Computed values

bare W(110), tetrakis(dimethylamido)hafnium adsorbed on a full inhibitor layer of butyltrihydroxysilane (bound by Si(nBu)(OH)3 → SiC4H11O3* + ½ H2; 5.4 per nm²), less one molecule per cell,, 1.48 nm² cell, gas at 10 Pa by transition-state theory on r2SCAN+rVV10 (remark: not checked against measurements; the reference layer relaxed to a lower form; with estimated vibrations) => log10(θ) at adsorption-desorption equilibrium for the intact molecule, 250 °C, reactions ignored -10.2
α-cristobalite SiO2(101) slab terminated by single silanols at a coverage of 4.9 nm⁻², tricarbonyl(trimethylenemethane)ruthenium adsorbed on a full inhibitor layer of (dimethylamino)trimethylsilane (bound by SiMe3(NMe2) + H* → SiC3H9* + C2H7N; 2.5 per nm²), less one molecule per cell,, at a gas pressure of 10 Pa, in a 1.63 nm² simulation cell by transition-state theory on ωB97M-V//r2SCAN+rVV10 (remark: not checked against measurements; with estimated vibrations) => log10(θ) at adsorption-desorption equilibrium for the intact molecule, 250 °C, reactions ignored -6.8
Ru(0001) (clean surface), bis(ethylcyclopentadienyl)ruthenium adsorbed on a full inhibitor layer of acetone (bound by acetone → C3H5O* + ½ H2; 4.4 per nm²), less one molecule per cell,, at a gas pressure of 10 Pa, in a 1.57 nm² simulation cell by transition-state theory on rev-vdW-DF2//r2SCAN+rVV10 (remark: not checked against measurements; with estimated vibrations) => log10(θ) at adsorption-desorption equilibrium for the intact molecule, 250 °C, reactions ignored -5.6
amorphous HfO2 surface bearing 6.7 OH groups per nm², tetraisopropoxohafnium adsorbed on a full inhibitor layer of bis(dimethylamino)dimethylsilane (bound by SiMe2(NMe2)2 + H* → SiC4H12N* + C2H7N; 1.7 per nm²), at a gas pressure of 10 Pa, in a 1.19 nm² simulation cell by transition-state theory on optB88-vdW//r2SCAN+rVV10 (remark: not checked against measurements; crowded by its periodic images; one patch of a glass that a learned potential made; with estimated vibrations) => log10(θ) at adsorption-desorption equilibrium for the intact molecule, 250 °C, reactions ignored -3.4
native oxide of Co metal (wurtzite CoO(0001) model, 5.7 bridging OH groups per nm²), tetrakis(dimethylamido)hafnium adsorbed on a full inhibitor layer of ethanol (bound by EtOH + OH* → C2H5O* + H2O; 5.7 per nm²), less one molecule per cell,, at a gas pressure of 10 Pa, in a 1.40 nm² simulation cell by transition-state theory on HSE06-D3(BJ)//r2SCAN+rVV10 (remark: not checked against measurements; with estimated vibrations) => log10(θ) at adsorption-desorption equilibrium for the intact molecule, 250 °C, reactions ignored -9.1
amorphous Al2O3 surface bearing 7.2 OH groups per nm², trimethylindium adsorbed on a full inhibitor layer of (dimethylamino)trimethylsilane (bound by SiMe3(NMe2) + H* → SiC3H9* + C2H7N; 2.7 per nm²), less one molecule per cell,, at a gas pressure of 10 Pa, in a 1.11 nm² simulation cell by transition-state theory on rev-vdW-DF2//r2SCAN+rVV10 (remark: not checked against measurements; one patch of a glass that a learned potential made; the slab has a lower form; with estimated vibrations) => log10(θ) at adsorption-desorption equilibrium for the intact molecule, 250 °C, reactions ignored -5.5
bare Pt(111), MoO2Cl2 adsorbed on a full inhibitor layer of butanal (bound by butanal → C4H7O* + ½ H2; 5.4 per nm²), less one molecule per cell,, 1.67 nm² cell, gas at 10 Pa by transition-state theory on optB88-vdW//r2SCAN+rVV10 (remark: not checked against measurements; it binds more strongly between the inhibitors; rates may be too high at low temperature; the reference layer relaxed to a lower form; with estimated vibrations) => log10(θ) at adsorption-desorption equilibrium for the intact molecule, 400 °C, reactions ignored -9.8
bare cubic TaN(100), distorted, H2 adsorbed on a full inhibitor layer of acetic acid (bound by AcOH → C2H3O2* + ½ H2; 5.2 per nm²), 1.54 nm² cell, gas at 10 Pa by transition-state theory on rev-vdW-DF2//r2SCAN+rVV10 (remark: r2SCAN+rVV10 missed its lab check on layers' densities and losses; the ideal slab's distortion is peculiar to this cell) => log10(θ) at adsorption-desorption equilibrium for the intact molecule, 250 °C, reactions ignored -9.0
bare TiN(100) slab, MoO2Cl2 adsorbed on a full inhibitor layer of butanoic acid (bound by nPrCOOH → C4H7O2* + ½ H2; 5.6 per nm²), less one molecule per cell,, at a gas pressure of 10 Pa, in a 1.78 nm² simulation cell by transition-state theory on optB88-vdW//r2SCAN+rVV10 (remark: not checked against measurements; it binds more strongly between the inhibitors; the adsorbed precursor is ionized, so this holds only at about one per cell; with estimated vibrations) => log10(θ) at adsorption-desorption equilibrium for the intact molecule, 400 °C, reactions ignored -7.2
Si(100)-(2×1), with one H on each dimer atom, carrying the product of Ru(dmbd)(CO)3 → Ru(dmbd)(CO)2* + CO, H2 adsorbed, at a gas pressure of 10 Pa, in a 1.18 nm² simulation cell by transition-state theory on optB88-vdW//r2SCAN+rVV10 (remark: not checked against measurements) => log10(θ) at adsorption-desorption equilibrium for the intact molecule, 250 °C, reactions ignored -7.3
bare Cu(111), (cyclopentadienyl)tris(dimethylamido)hafnium adsorbed on a full inhibitor layer of butanoic acid (bound by nPrCOOH → C4H7O2* + ½ H2; 6.1 per nm²), 1.48 nm² cell, gas at 10 Pa by transition-state theory on optB88-vdW//r2SCAN+rVV10 (remark: not checked against measurements; with estimated vibrations) => log10(θ) at adsorption-desorption equilibrium for the intact molecule, 250 °C, reactions ignored -8.9
amorphous Si3N4 with 4.3 NH2 and 4.3 NH per nm², carrying the product of N-H* + Ru(EtCp)(NC4H4) → N-Ru(EtCp)* + pyrrole, H2 adsorbed, at a gas pressure of 10 Pa, in a 1.16 nm² simulation cell by transition-state theory on ωB97M-V//r2SCAN+rVV10 (remark: not checked against measurements; one patch of a glass that a learned potential made; the precursor's own reaction is doubtful; the slab has a lower form) => log10(θ) at adsorption-desorption equilibrium for the intact molecule, 250 °C, reactions ignored -7.5
amorphous Ta2O5 with 4.7 OH per nm², bis(cyclopentadienyl)dihydridomolybdenum adsorbed, 1.27 nm² cell, gas at 10 Pa by transition-state theory on optB88-vdW//r2SCAN+rVV10 (remark: not checked against measurements; one patch of a glass that a learned potential made; the slab has a lower form) => log10(θ) at adsorption-desorption equilibrium for the intact molecule, 250 °C, reactions ignored -0.7
Rh(111) (clean surface), bis(ethylcyclopentadienyl)ruthenium adsorbed on a full inhibitor layer of aniline (bound by aniline → C6H6N* + ½ H2; 3.0 per nm²), at a gas pressure of 10 Pa, in a 0.99 nm² simulation cell by transition-state theory on optB88-vdW//r2SCAN+rVV10 (remark: not checked against measurements; crowded by its periodic images; its electronic state is in doubt; r2SCAN+rVV10's magnetism here may be an artefact; with estimated vibrations) => log10(θ) at adsorption-desorption equilibrium for the intact molecule, 250 °C, reactions ignored -1.4
amorphous MoO3 with 4.1 OH/nm² (model of the native oxide on Mo), MoCl5 adsorbed on a full inhibitor layer of bis(dimethylamino)dimethylsilane (bound by SiMe2(NMe2)2 + H* → SiC4H12N* + C2H7N; 2.0 per nm²), less one molecule per cell,, at a gas pressure of 10 Pa, in a 1.46 nm² simulation cell by transition-state theory on rev-vdW-DF2//r2SCAN+rVV10 (remark: not checked against measurements; it binds more strongly between the inhibitors; one patch of a glass that a learned potential made; rates may be too high at low temperature; with estimated vibrations) => log10(θ) at adsorption-desorption equilibrium for the intact molecule, 400 °C, reactions ignored -4.4
Cu2O(100) with 5.6 bridging OH per nm² (a model of copper's native oxide), bis(acetylacetonato)dioxomolybdenum adsorbed, 1.43 nm² cell, gas at 10 Pa by transition-state theory on optB88-vdW//r2SCAN+rVV10 (remark: not checked against measurements; crowded by its periodic images) => log10(θ) at adsorption-desorption equilibrium for the intact molecule, 250 °C, reactions ignored -3.0